DFT results

PBEsol+D3(BJ) run on tetragonal CaGeN2 in No. 122, (110) facet, 7.7 Å thick finished: electron affinity χ = 2.6 eV
DFT (PBE) run on tetragonal CsPbBr3 (cesium lead tribromide) in No. 140, (100) facet, 7.9 Å thick finished: electron affinity χ = 3.1 eV
PW91 run on trigonal ordered ZnSe0.5Te0.5 in No. 156, (11-20) facet, 6.2 Å thick finished: electron affinity χ = 3.4 eV
HSE06@PBE run on monoclinic WMo2S3Se3 in No. 8, two-dimensional (2D) nanosheet, layer count 2 (remark: doubtful) finished: electron affinity χ = 3.8 eV